DFT results

Crystal; Space group; experiment; Functional; Result
PO₂; No. 11; -; r²SCAN+rVV10; "DOS effective mass m*_DOS (holes) 2.1 mₑ; VB effective density of states at 300 K 7.4e+19 cm^-3; energy offset between the first and second valence bands 0.00 eV"
TiMnIrZn; No. 216; -; r2SCAN; "electron occupation of the 3d subshell per titanium atom 3.1; band center ε_3d − E_F of occupied Ti states -2.53 eV; electron occupation of the 3d subshell per manganese atom 5.6; band center ε_3d − E_F of occupied Mn states -3.57 eV; electron occupation of the 5d subshell per iridium atom 8.2; band center ε_5d − E_F of occupied Ir states -3.37 eV"
KAgPb₂I₆; No. 146; -; r²SCAN+rVV10; "average net Bader charge per K atom 0.82 e; average net Bader charge per Ag atom 0.42 e; average net Bader charge per Pb atom 1.02 e; average net Bader charge per I atom -0.55 e"
Ag₃Zn₄Ga; No. 123; -; r2SCAN; "average net Bader charge per Ag atom -0.22 e; average net Bader charge per Zn atom 0.20 e; average net Bader charge per Ga atom -0.11 e"
Hf₃RhIr₂Al₃; No. 189; -; r2SCAN; "color coordinate L* 76; a* coordinate in CIELAB color space 1; CIELAB b* -6; C*_ab 6"
CaMnTi(PO₄)₃; No. 9; -; r²SCAN+U; "shortest P–O bond length 1.50 Å; shortest Mn–O bond length 1.85 Å; shortest Ti–O bond length 1.89 Å; shortest Ca–O bond length 2.34 Å"
Ag₅Mg₃F₁₂; No. 189; -; r2SCAN; "d(log moment)/d(log volume) 1.30; bulk modulus under hydrostatic loading 77.9 GPa"
γ-cesium lead chloride; -; -; r²SCAN+rVV10; "elastic modulus c11 34.6 GPa; elastic modulus c12 16.9 GPa; elastic modulus c13 22.3 GPa; elastic modulus c22 45.6 GPa; elastic modulus c23 19.1 GPa; elastic modulus c33 23.6 GPa"
HfPt₅Ge; No. 123; -; r2SCAN; N(E_F) 0.12 per eV per atom
K₂SrNpF₈; No. 47; -; r2SCAN; "conduction-band density-of-states effective mass 18 mₑ; N_C (300 K) 2e+21 cm^-3; energy distance to the next-lowest conduction band with the same spin orientation 0.00 eV; absolute energy difference between the majority- and minority-spin conduction band edges 0.84 eV; hole effective mass m_p* 29 mₑ; DOS effective mass m*_DOS (holes) 12 mₑ"
Zr₅BSb₃; No. 193; -; r2SCAN; "volume-normalized absorption cross section of a small nanosphere in water (400–700 nm) 14 μm²/μm³; volume-normalized absorption cross section of a small nanosphere in water (700–1350 nm) 5.1 μm²/μm³"
Na₂LiPbBr₅; No. 36; -; r²SCAN+rVV10; "V_zz(Li) 0.053 ×10²¹ V/m²; asymmetry parameter of the electric field gradient at Li 0.68; magnitude of the Li quadrupole coupling constant 0.051 MHz; highest-frequency Li NQR line 0.027 MHz; V_zz(Pb) 3.49 ×10²¹ V/m²; asymmetry parameter of the electric field gradient at Pb 0.04"
C16H40CuN14; I4/m; -; r²SCAN+rVV10; heat of formation -0.04 eV atom⁻¹
RbCuPuS3; Cmcm; -; r²SCAN+rVV10; V/N 24.3 Å³/atom
LiLaAmSbO₆; No. 2; -; r2SCAN; "V_zz(La) -13.1 ×10²¹ V/m²; asymmetry parameter of the electric field gradient at La 0.82; magnitude of the La quadrupole coupling constant 65.4 MHz; highest-frequency La NQR line 13.0 MHz"
CaMg2Au4Zn; R-3m; -; r2SCAN; "average net Bader charge per Ca atom 1.44 e; average net Bader charge per Mg atom 1.60 e; average net Bader charge per Au atom -1.29 e; average net Bader charge per Zn atom 0.52 e"
Sr₃Ag₂Sn₄; No. 12; -; r2SCAN; "V_zz(Ag) 10.4 ×10²¹ V/m²; asymmetry parameter of the electric field gradient at Ag 0.01"
Ni13Ir3; Amm2; -; r2SCAN; computed band-gap energy 0.00 eV
Gd(SH)₂Cl; No. 11; -; r²SCAN+rVV10; "VB effective density of states at 300 K 2.4e+19 cm^-3; energy offset ΔE to the next same-spin valence band 0.32 eV; energy distance to the opposite-spin VBM 0.01 eV"
HfTa₅B₄; No. 83; -; r2SCAN; "⟨V_Bader⟩(Hf) 13.2 Å³; ⟨V_Bader⟩(Ta) 14.1 Å³; ⟨V_Bader⟩(B) 11.2 Å³"
orthorhombic lanthanum dititanate; No. 36; La2Ti2O7 (P21): optical gap 4.0 eV; GW (G₀W₀@r²SCAN); computed band-gap energy 4.80 eV
BrF₃ (bromine trifluoride); No. 36; -; r²SCAN+rVV10 shifted to the HSE06 gap; "lowest photon energy with direct absorption coefficient α_dir ≥ 1 μm⁻¹ 4.69 eV; computed absorption onset relative to the band gap 0.62 eV; lowest photon energy with direct absorption coefficient α_dir ≥ 10 μm⁻¹ 6.21 eV; α_direct at λ = 589 nm 0.00 per μm; ideal PCE at 0.5 μm absorber thickness (direct transitions only) 0.0 %"
KPb2Cl5; P21/c; -; r²SCAN+rVV10; mean energy of the filled chlorine 3p states measured from the valence band edge -1.75 eV
Ta2NbRh; Ama2; -; r2SCAN; "Im ε_inter at ħω = 0.5 eV 94; Im ε_inter at ħω = 0.75 eV 73; Im ε_inter at ħω = 1 eV 53; Im ε_inter at ħω = 1.25 eV 48; Im ε_inter at ħω = 1.5 eV 47; Im ε_inter at ħω = 2 eV 37"